First-principles data

Q: What does PBEsol ΔSCF on r2SCAN+rVV10 geometries give for an F atom (in C2H2F3O2; bonded to C; one of 3 alike) of reacted CF3COOH (turned into C2H2F3O2 (with H from the slab, on Ru)) on Ru(0001) surface with a monolayer of hydrogen adsorbed at fcc hollow sites (at a coverage of 0.99/nm²) (remark: not checked against measurements; other products may be lower)?
A: The core-level F 1s binding-energy shift (relative to F bonded to C in gaseous CF3COOH, after adding the adsorbate-free surface's work function) is -1.81 eV.

Q: What does PBEsol ΔSCF on r2SCAN+rVV10 geometries give for an F atom (bonded to 3 Co of the surface; one of 2 alike) of reacted F2 (split into 2 × F (on Co)) on clean Co(0001) surface (at a coverage of 1.19/nm²) (remark: not checked against measurements; other products may be lower)?
A: The core-level F 1s binding-energy shift (relative to F bonded to F in gaseous F2, after adding the adsorbate-free surface's work function) is -7.88 eV.

Task: estimate the HSE06 ΔSCF on r2SCAN geometries result for the F(i)–Ge(Si) center in Si (charge -1, atom: F with 1 Si at 1.88 Å, part of the defect) (remark: such values missed their lab check, which had only other elements; one k-point can split like atoms by about 0.3 eV).
Answer: core-level F 1s binding-energy shift (relative to interstitial F at charge +1) -4.67 eV

Q: What does PBEsol ΔSCF on r2SCAN geometries give for the Ge(Si)–F(O) center in α-quartz SiO2 (P3_221, No. 154) (charge -1, atom: F with 1 Si at 1.69 Å, part of the defect) (remark: such values missed their lab check, which had only other elements)?
A: The core-level F 1s binding-energy shift (relative to F on O's site at charge +1) is -6.41 eV.

Task: estimate the PBEsol ΔSCF on r2SCAN+rVV10 geometries result for an F atom (in F5H5HfN3W; bonded to W and Hf) of the adsorbed product of the step Hf-N-H* + WF6 → Hf-N-WF5* + HF (earlier: HfCl4 binds at N-H and loses Cl as HCl, then NH3 replaces the grafted group's Cl with NH2, releasing HCl (three times)) on β-Si3N4 (0001) with surface densities of 6.0 nm⁻² for NH2 and 6.0 nm⁻² for NH (at a coverage of 0.67/nm²) (remark: not checked against measurements; the product may have lower forms).
Answer: core-level F 1s binding-energy shift (relative to F bonded to W in gaseous WF6) -4.47 eV

Task: estimate the PBEsol ΔSCF on r2SCAN geometries result for the Si(Hf)–F(O) center in monoclinic HfO2 (P2_1/c, No. 14) (charge -1, on the O site with 4 Hf at 2.14 to 2.25 Å, atom: F with 3 Hf at 2.17 to 2.27 Å, 3 O at 2.41 to 2.56 Å and 1 Si at 2.69 Å, part of the defect) (remark: such values missed their lab check, which had only other elements).
Answer: core-level F 1s binding-energy shift (relative to F on O's site at charge +1) -0.84 eV

Q: What does PBEsol ΔSCF on r2SCAN+rVV10 geometries give for an F atom (bonded to 3 Mo of the surface) of reacted CF2 (split into CF (on Mo) and F (on Mo)) on bare Mo(110) (coverage 0.89 per nm²) (remark: not checked against measurements; other products may be lower)?
A: The core-level F 1s binding-energy shift (relative to F bonded to C in gaseous CF2, after adding the adsorbate-free surface's work function) is -6.06 eV.

Task: estimate the HSE06 ΔSCF on r2SCAN+rVV10 geometries result for an F atom (bonded to H, and to Al of the surface; donating an H bond to F) of intact adsorbed HF on amorphous Al2O3 with 7.2 F per nm² (coverage 0.90 per nm²) (remark: not checked against measurements; one small patch, and a learned potential made the glass; the surface is metastable, as it has a lower form; at best metastable, as a reacted form is lower; a bond of the surface opens).
Answer: core-level F 1s binding-energy shift (relative to F bonded to H in gaseous HF) -0.13 eV

Task: estimate the PBEsol ΔSCF on r2SCAN+rVV10 geometries result for an F atom (bonded to Ti; F-Ti 1.77 Å) of intact adsorbed TiF4 on bare CoSi2(111), ending in a Si-Co-Si trilayer (coverage 0.91 per nm²) (remark: not checked against measurements).
Answer: core-level F 1s binding-energy shift (relative to F bonded to Ti in gaseous TiF4, after adding the adsorbate-free surface's work function) -3.55 eV

Q: What does PBEsol ΔSCF on r2SCAN+rVV10 geometries give for an F atom (bonded to 2 Zr of the surface) of reacted SiF4 (split into F3Si (on O and Zr) and F (on Zr)) on bare monoclinic ZrO2(-111) (coverage 0.75 per nm²) (remark: not checked against measurements; other products may be lower)?
A: The core-level F 1s binding-energy shift (relative to F bonded to Si in gaseous SiF4) is -5.39 eV.

Q: What does PBEsol ΔSCF on r2SCAN+rVV10 geometries give for an F atom (bonded to C; F-C 1.39 Å) of intact adsorbed hexafluorobutadiene on bare non-crystalline InGaZnO4 (at a coverage of 0.86/nm²) (remark: not checked against measurements; one small patch, and a learned potential made the glass; a bond of the surface opens)?
A: The core-level F 1s binding-energy shift (relative to F bonded to C in gaseous C4F6, 1.35 Å from its heavy neighbour) is -2.24 eV.

Task: estimate the r2SCAN ΔSCF on r2SCAN+rVV10 geometries result for an F atom (bonded to Ir of the surface; one of 2 alike) of reacted F2 (split into 2 × F (on Ir)) on p(2×2)-O/Ir(111) (0.25 ML, fcc hollow) (at a coverage of 0.98/nm²) (remark: not checked against measurements; other products may be lower).
Answer: core-level F 1s binding-energy shift (relative to F bonded to F in gaseous F2, after adding the adsorbate-free surface's work function) -9.26 eV, initial-state part of the F 1s shift (relative to F bonded to F in gaseous F2, after adding the adsorbate-free surface's work function) -4.10 eV and final-state (screening) part of the F 1s shift (relative to F bonded to F in gaseous F2, after adding the adsorbate-free surface's work function) -5.16 eV

Task: estimate the PBEsol ΔSCF on r2SCAN+rVV10 geometries result for an F atom (bonded to Al of the surface) of reacted SF4 (split into FS (on Ru), F (on Al) and 2 × F (on Al and Ru)) on bare RuAl(110) (coverage 1.00 per nm²) (remark: not checked against measurements; other products may be lower).
Answer: core-level F 1s binding-energy shift (relative to F bonded to S in gaseous SF4, the mean over its unlike such atoms, after adding the adsorbate-free surface's work function) -5.02 eV